MACE-MPA-0 (machine-learned potential) predicts that the Hf-Sc-Cu compound HfScCu in #129 has an elastic constant C44 of 55.51 GPa, a Poisson's ratio (Hill average) of 0.252, a longitudinal speed of sound in a polycrystal of 4.035 km/s, a transverse speed of sound in a polycrystal of 2.322 km/s and an elastic Debye temperature of 285.5 K.

MACE-MPA-0+D3(BJ) (machine-learned potential) gives sodium lanthanum tantalum oxide (NaLa2TaO6) in #146 an elastic constant C44 of 43.86 GPa, a Poisson's ratio (Hill average) of 0.235, a longitudinal speed of sound in a polycrystal of 4.427 km/s, a transverse speed of sound in a polycrystal of 2.604 km/s and an elastic Debye temperature of 353.5 K.

PET-OMat-S (machine-learned potential) predicts that MgRbSbI6 in #149 has an elastic constant C44 of 3.49 GPa, a Poisson's ratio (Hill average) of 0.308, a longitudinal speed of sound in a polycrystal of 1.943 km/s, a transverse speed of sound in a polycrystal of 1.023 km/s and an elastic Debye temperature of 93.76 K.

PET-OMat-S (machine-learned potential) predicts that TiGe3C4 in #160 has an elastic constant C44 of 61.57 GPa, a Poisson's ratio (Hill average) of 0.253, a longitudinal speed of sound in a polycrystal of 7.383 km/s, a transverse speed of sound in a polycrystal of 4.245 km/s and an elastic Debye temperature of 604.4 K.

PET-OMat-S (machine-learned potential) gives the Hf-Sc-Au compound HfSc2Au in #123 an elastic constant C44 of 56.23 GPa, a Poisson's ratio (Hill average) of 0.308, a longitudinal speed of sound in a polycrystal of 3.805 km/s, a transverse speed of sound in a polycrystal of 2.005 km/s and an elastic Debye temperature of 240.3 K.

DFT (r2SCAN) predicts that the Ba-Sr-Pb compound BaSrPb in #216 has an elastic constant C44 of 9.69 GPa, a Poisson's ratio (Hill average) of 0.267, a longitudinal speed of sound in a polycrystal of 2.788 km/s, a transverse speed of sound in a polycrystal of 1.572 km/s and an elastic Debye temperature of 143.8 K.

MACE-MPA-0 (machine-learned potential) gives sodium strontium tin bromide (Na2SrSnBr6) in #146 an elastic constant C44 of 8.92 GPa, a Poisson's ratio (Hill average) of 0.331, a longitudinal speed of sound in a polycrystal of 2.822 km/s, a transverse speed of sound in a polycrystal of 1.418 km/s and an elastic Debye temperature of 145.6 K.

PET-OMAD-S (machine-learned potential) gives tantalum zirconium molybdenum phosphide (TaZrMoP3) in #146 an elastic constant C44 of 174.9 GPa, a Poisson's ratio (Hill average) of 0.250, a longitudinal speed of sound in a polycrystal of 6.337 km/s, a transverse speed of sound in a polycrystal of 3.658 km/s and an elastic Debye temperature of 482.1 K.

DFT (PBEsol) gives the Mg-Ga compound MgGa3 in #221 an elastic constant C44 of 15.13 GPa, a Poisson's ratio (Hill average) of 0.387, a longitudinal speed of sound in a polycrystal of 3.770 km/s, a transverse speed of sound in a polycrystal of 1.618 km/s and an elastic Debye temperature of 209.2 K.

PET-MAD-S 1.6+D3(BJ) (machine-learned potential) gives Ba2Ag2SeTeH2 in P4mm an elastic constant C44 of 26.65 GPa, a Poisson's ratio (Hill average) of 0.265, a longitudinal speed of sound in a polycrystal of 3.280 km/s, a transverse speed of sound in a polycrystal of 1.855 km/s and an elastic Debye temperature of 215.8 K.

DFT (PBEsol) gives YSc5Al4 in P4/mmm an elastic constant C44 of 74.97 GPa, a Poisson's ratio (Hill average) of 0.268, a longitudinal speed of sound in a polycrystal of 5.955 km/s, a transverse speed of sound in a polycrystal of 3.353 km/s and an elastic Debye temperature of 405.9 K.

PET-OMat-S (machine-learned potential) predicts that BaAsSi in P-6m2 has an elastic constant C44 of 29.95 GPa and a Poisson's ratio (Hill average) of 0.345.